According to r2SCAN+SOC, holes in Pt5GaP in P4/mmm (remark: The undoped crystal's own electrons and holes change the coefficient by 10 μV/K or more up to 10²⁰ per cm³ at 300 K, up to 10²¹ at 600 K and up to 10²¹ at 900 K, and the second set's often at heavier doping and lower temperature too. Those values, of which some even have their sign reversed, hang on the overlap, and on giving electrons and holes the same relaxation time. r2SCAN can close a real gap. HSE06 gives these bands no gap) has a Seebeck coefficient α for a doping density of 1e+18/cm³ at 600 K of 0 uV/K, a Seebeck coefficient α for a doping density of 1e+19/cm³ at 600 K of 0 uV/K, a Seebeck coefficient α for a doping density of 1e+20/cm³ at 600 K of 1 uV/K and a Seebeck coefficient α for a doping density of 1e+21/cm³ at 600 K of 7 uV/K.